Simulation summary

Calculations on AuBa<sub>6</sub>Ca in I4/mmm with HSE yield a DOS near E<sub>F</sub> (about ±0.2 eV) of 1.177 states/eV per atom. Calculations on Co<sub>3</sub>GeSi in Cmcm ((001) in-plane biaxial strain of -2.4%) with AM05 yield a DOS near E<sub>F</sub> (about ±0.2 eV) of 0.597 states/eV per atom, a spin polarization near E<sub>F</sub> of -11.13 % and a largest on-site spin moment of 0.585 μB. Calculations on AlCu<sub>2</sub>Pt<sub>2</sub> in R-3m with HSE yield a DOS near E<sub>F</sub> (about ±0.2 eV) of 0.443 states/eV per atom. With TM, we obtain for B<sub>2</sub>CaS<sub>6</sub>Y in R-3 a DOS near E<sub>F</sub> (about ±0.2 eV) of 0.717 states/eV per atom. Calculations on Ba2Ga3Al4Ge in P-4m2 (+3% biaxial strain in the (001) plane) with r²SCAN yield a DOS near E<sub>F</sub> (about ±0.2 eV) of 0.248 states/eV per atom and a mean in-plane stress σ<sub>∥</sub> (positive = tensile) of 2.933 GPa. Calculations on Ge<sub>2</sub>Lu<sub>2</sub>Zn in Immm with r²SCAN+SOC yield a DOS near E<sub>F</sub> (about ±0.2 eV) of 0.603 states/eV per atom. With mBEEF, we obtain for Al<sub>2</sub>MoNbTi in P-1 (+2% [001] uniaxial strain) a DOS near E<sub>F</sub> (about ±0.2 eV) of 0.732 states/eV per atom. With GGA-PBEsol, we obtain for Ti2VNi3 in R-3m (-2% uniaxial strain along [1-100]) a DOS near E<sub>F</sub> (about ±0.2 eV) of 1.308 states/eV per atom, an E<sub>strained</sub> − E<sub>unstrained</sub> of 3.976 meV/atom and a uniaxial normal stress (compression negative) of -5.203 GPa. Calculations on SnTa<sub>3</sub> in Pm-3n with SG4 yield a DOS near E<sub>F</sub> (about ±0.2 eV) of 1.135 states/eV per atom. With r²SCAN, we obtain for Au3Cu in Imm2 a DOS near E<sub>F</sub> (about ±0.2 eV) of 0.231 states/eV per atom, an average Fermi velocity of 11.58 10⁵ m/s and an energy per atom referenced to the Pmmn structure of 13.63 meV/atom. Calculations on Bi<sub>2</sub>MgSn<sub>2</sub> in R-3m with AM05 yield a DOS near E<sub>F</sub> (about ±0.2 eV) of 0.357 states/eV per atom, a polycrystalline shear modulus in the Voigt-Reuss-Hill approximation of 18.59 GPa, a Young's modulus E in the Hill approximation of 48.76 GPa, an elastic constant C<sub>11</sub> of 72.95 GPa, an elastic constant C<sub>12</sub> of 31.23 GPa and an elastic constant C<sub>13</sub> of 33.64 GPa. With WC, we obtain for Pd in Im-3m a DOS near E<sub>F</sub> (about ±0.2 eV) of 1.234 states/eV per atom and an average Fermi velocity of 4.967 10⁵ m/s. With GGA-PBEsol, we obtain for LaYAgAl in P4mm a DOS near E<sub>F</sub> (about ±0.2 eV) of 0.750 states/eV per atom and an average Fermi velocity of 3.023 10⁵ m/s. With GGA-PBEsol, we obtain for In<sub>2</sub>Ta<sub>3</sub>Zr<sub>3</sub> in I4mm a DOS near E<sub>F</sub> (about ±0.2 eV) of 0.781 states/eV per atom, a polycrystalline shear modulus in the Voigt-Reuss-Hill approximation of 54.14 GPa, a Young's modulus E in the Hill approximation of 142.5 GPa, an elastic constant C<sub>11</sub> of 228.8 GPa, an elastic constant C<sub>12</sub> of 74.57 GPa and an elastic constant C<sub>13</sub> of 104.2 GPa. With rVV10, we obtain for CaSb2RuO6 in R3 a DOS near E<sub>F</sub> (about ±0.2 eV) of 0.418 states/eV per atom, a spin polarization near E<sub>F</sub> of -97.95 % and a largest on-site spin moment of 1.328 μB. Calculations on Mg4Pb in P-3m1 with HSE yield a DOS near E<sub>F</sub> (about ±0.2 eV) of 0.317 states/eV per atom. With DFT-LDA, we obtain for Bi<sub>2</sub>FeO<sub>6</sub>Ru in P4/mmm (at 5 GPa) a DOS near E<sub>F</sub> (about ±0.2 eV) of 0.518 states/eV per atom, a spin polarization near E<sub>F</sub> of -36.81 % and a largest on-site spin moment of 3.219 μB. With GGA-PBEsol, we obtain for CuFe<sub>4</sub>V<sub>5</sub> in P4/mmm a DOS near E<sub>F</sub> (about ±0.2 eV) of 1.169 states/eV per atom, a spin polarization near E<sub>F</sub> of 5.76 %, a largest on-site spin moment of 0.554 μB, a magnetocrystalline anisotropy energy (positive for an easy axis) of 0.000 meV/atom, a magnetocrystalline anisotropy constant K (K > 0 for an easy axis) of 0.001 MJ/m³ and an orbital part of the moment on the most strongly magnetic element of 0.005 μB. Calculations on GaIr<sub>3</sub> in Fm-3m with LDA (VWN) yield a DOS near E<sub>F</sub> (about ±0.2 eV) of 1.920 states/eV per atom, an average Fermi velocity of 1.872 10⁵ m/s and a largest on-site spin moment of 0.000 μB. With DFT-LDA, we obtain for AgGaNiSc in P-3m1 a DOS near E<sub>F</sub> (about ±0.2 eV) of 0.543 states/eV per atom. With DFT-LDA, we obtain for V4Mo in R-3m a DOS near E<sub>F</sub> (about ±0.2 eV) of 1.393 states/eV per atom. With GGA-PBEsol, we obtain for Ag<sub>2</sub>CuO<sub>4</sub>Si in I-4 a DOS near E<sub>F</sub> (about ±0.2 eV) of 0.675 states/eV per atom, a spin polarization near E<sub>F</sub> of -76.43 % and a largest on-site spin moment of 0.497 μB. With DFT-LDA, we obtain for Al<sub>2</sub>C<sub>2</sub>TaTi<sub>3</sub> in P3m1 ((10-10) in-plane biaxial strain of +1.5%) a DOS near E<sub>F</sub> (about ±0.2 eV) of 0.376 states/eV per atom. With GGA-PBEsol, we obtain for Rh<sub>4</sub>Y<sub>3</sub>Zr in P4/mmm (+2% (001) biaxial strain, out-of-plane dimension fixed) (remark: doubtful: the k-mesh, or the interpolation on it, may be too coarse) a DOS near E<sub>F</sub> (about ±0.2 eV) of 0.582 states/eV per atom.